Calculated properties

crystal  symmetry  case  method  remark  result  expt.
ordered Al0.25Sc0.25In0.5N  Cm, monoclinic  -  PET-OMAD-S (machine-learned potential)  -  frequency of the lowest Γ-point optical mode (negative values denote imaginary frequencies) 135.6 cm⁻¹  -
wurtzite MgTe  -  uniaxial strain ∥ [11-20]: -3%, transverse dimensions constant  DFT-PBEsol  -  theoretical minimum direct band gap 2.424 eV  unstrained MgTe (β, wurtzite, P63mc): band gap = 3.49 eV (direct)
HfTi2Fe2OsAl6  Cm, monoclinic  -  HISS  doubtful  electron effective mass m* 0.46 m0  -
potassium gold hydride K2AuH5  I4mm, tetragonal  -  DFT-PBEsol  -  ΔEf -0.2 eV/atom  -
V3Mo2  R-3m  at 6 GPa  mBEEF  -  volume 14 Å3/atom  -
Mg2Zn3S4Te  R3m  -  PET-OMAD-S (machine-learned potential)  -  C44 14.78 GPa; Poisson's ratio νH in the Hill approximation 0.340; polycrystalline longitudinal sound velocity 4.822 km s⁻¹; shear sound speed (polycrystalline) 2.375 km s⁻¹; elastic Debye temperature θD 282.5 K  -
Ta-Ir-Co compound TaIrCo  P63/mmc, hexagonal  -  hybrid DFT (HSE06)  without LO-TO splitting  highest Γ-point phonon frequency 246 cm⁻¹  -
lanthanum yttrium lutetium oxide LaY2LuO6  P3m1, trigonal  -  hybrid DFT (HSE06)  -  volume 14 Å3/atom  -
HfZrRh6  P4/mmm  -  DFT (r2SCAN)  -  density of electronic states g(E) within roughly 0.2 eV on either side of the Fermi level 0.783 states/eV per atom  -
CaAg2S2  P-3m1  -  hybrid DFT (HSE06)  -  ΔEf -1.0 eV/atom  -
Ga3TeSe2  Cm, monoclinic  +0.5% equibiaxial strain in (001)  r2SCAN+D3(BJ)  -  frequency of the lowest Γ-point optical mode (negative values denote imaginary frequencies) 50.52 cm⁻¹  -
lanthanum lutetium cobalt silicide LaLuCo2Si2  Imma, orthorhombic  uniaxial strain ε = +2.4% along [100]  DFT (r2SCAN)  -  density of electronic states g(E) within roughly 0.4 eV on either side of the Fermi level 0.561 states/eV per atom; E_strained − E_unstrained 6.585 meV/atom; uniaxial stress (tension positive) 4.168 GPa  -